DFT results

zinc-blende ZnSe (F-43m); G₀W₀@r2SCAN; calculated difference between the direct and fundamental G0W0 band gaps without excitonic effects: 0.00 eV
monoclinic indium tantalate; G₀W₀@r2SCAN; calculated difference between the direct and fundamental G0W0 band gaps without excitonic effects: 0.21 eV
magnetoplumbite-type strontium hexaaluminate; G₀W₀@r2SCAN; calculated difference between the direct and fundamental G0W0 band gaps without excitonic effects: 0.00 eV
mercury zinc sulfide (Hg2ZnS3) (Cmc21); G₀W₀@r2SCAN; calculated difference between the direct and fundamental G0W0 band gaps without excitonic effects: 0.00 eV